Calculations on a (110)-oriented surface of tetragonal Zr2PdGa [No. 123] (4.3 Å thick layer) with r2SCAN+SOC yield an electronic density of states near the Fermi level (within about 0.2 eV) of 1.383 states/eV per atom.
With r2SCAN, we obtain for a (100)-oriented surface of tetragonal FeCoPt [No. 107] (6.7 Å thick layer) an electronic density of states near the Fermi level (within about 0.2 eV) of 0.711 states/eV per atom, a degree of spin polarisation around EF of -51.18 % and a max. atomic spin moment ms of 3.143 μ_B.
With HSE06, we obtain for a (100)-oriented surface of tetragonal Sc2MoGa5 [No. 107] (12.3 Å thick layer) an electronic density of states near the Fermi level (within about 0.2 eV) of 0.345 states/eV per atom.
Calculations on the (11-20) surface of Co3AgCu3 [R3m] (3.8 Å film) with r2SCAN yield an electronic density of states near the Fermi level (within about 0.2 eV) of 0.492 states/eV per atom and a max. atomic spin moment ms of 2.082 μ_B.
Calculations on a (0001)-cut slab of Pt2In3 (~11 Å thick, outermost In replaced by Zn) with PBEsol yield an electronic density of states near the Fermi level (within about 0.2 eV) of 0.408 states/eV per atom.
Calculations on the (110) surface of Se [Cmcm] (8.7 Å film) with HSEsol (remark: doubtful) yield an electronic density of states near the Fermi level (within about 0.2 eV) of 0.318 states/eV per atom.
Calculations on the (11-20) surface of SrCaAu2Zn2 [P-3m1] (4.5 Å film) with LDA yield an electronic density of states near the Fermi level (within about 0.2 eV) of 0.610 states/eV per atom.
With HSE06, we obtain for tetragonal Tm2Pd2In [No. 127] an electronic density of states near the Fermi level (within about 0.2 eV) of 0.491 states/eV per atom, a degree of spin polarisation around EF of 3.45 % and a max. atomic spin moment ms of 2.004 μ_B.
With r2SCAN, we obtain for a (001)-cut slab of Ir2In5 (~11 Å thick, outermost In replaced by Ga) an electronic density of states near the Fermi level (within about 0.2 eV) of 0.363 states/eV per atom.
With PBEsol, we obtain for a (10-10)-cut slab of Hf3RhPd2Al3 (thickness ≈ 12 Å, indices referred to the ordered cell) an electronic density of states near the Fermi level (within about 0.2 eV) of 0.763 states/eV per atom.
With r2SCAN, we obtain for Co2Pd2Ni5 [C2/m] an electronic density of states near the Fermi level (within about 0.2 eV) of 0.892 states/eV per atom, a degree of spin polarisation around EF of -72.12 % and a max. atomic spin moment ms of 2.088 μ_B.
Calculations on trigonal RuIr2Co2 [No. 164] with r2SCAN yield an electronic density of states near the Fermi level (within about 0.2 eV) of 0.808 states/eV per atom, a degree of spin polarisation around EF of -8.15 % and a max. atomic spin moment ms of 1.990 μ_B.